Calculated properties

Task: estimate the r²SCAN result for SnRb₂O₂ [No. 2].
Answer: calculated least direct gap with spin-orbit coupling 1.78 eV

Task: estimate the r²SCAN result for TaTl₂RbF₈ [No. 10].
Answer: calculated least direct gap with spin-orbit coupling 3.45 eV

Task: estimate the r2SCAN+rVV10 result for TlNbK₆As₄ [No. 62].
Answer: calculated least direct gap with spin-orbit coupling 1.49 eV

Task: estimate the r²SCAN result for BiRh₂Zr₂As [No. 6].
Answer: calculated least direct gap with spin-orbit coupling 1.17 eV

Q: What does r2SCAN+rVV10 give for Rb₂CsSb₂Cl₉ [No. 164]?
A: The calculated least direct gap with spin-orbit coupling is 2.29 eV.

Q: What does r2SCAN+rVV10 give for InTl₂CsCl₆ [No. 148]?
A: The calculated least direct gap with spin-orbit coupling is 4.01 eV.

Task: estimate the r2SCAN+rVV10 result for TlSO2Cl [P21].
Answer: calculated least direct gap with spin-orbit coupling 2.76 eV

Task: estimate the r²SCAN result for BiBaBO₄ [No. 11].
Answer: calculated least direct gap with spin-orbit coupling 2.93 eV

Task: estimate the r²SCAN result for SnHg₃S₂F₆ [No. 164].
Answer: calculated least direct gap with spin-orbit coupling 3.84 eV

Q: What does r2SCAN+rVV10 give for HfCu₂Cl₆ [No. 15]?
A: The calculated least direct gap with spin-orbit coupling is 2.02 eV.

Task: estimate the r²SCAN result for NaSbBr2F4 [P42/m].
Answer: calculated least direct gap with spin-orbit coupling 3.20 eV

Q: What does r²SCAN give for ZnTlLiF₄ [No. 11]?
A: The calculated least direct gap with spin-orbit coupling is 4.32 eV.

Q: What does r²SCAN give for TiRa₃O₅ [No. 140]?
A: The calculated least direct gap with spin-orbit coupling is 3.18 eV.

Q: What does r2SCAN+rVV10 give for Sr₅Sb₃F [No. 140]?
A: The calculated least direct gap with spin-orbit coupling is 0.96 eV.

Q: What does r2SCAN+rVV10 give for HgK₄P₂ [No. 166]?
A: The calculated least direct gap with spin-orbit coupling is 1.33 eV.

Task: estimate the r2SCAN+rVV10 result for Hg₃GeS₂F₆ [No. 164].
Answer: calculated least direct gap with spin-orbit coupling 3.74 eV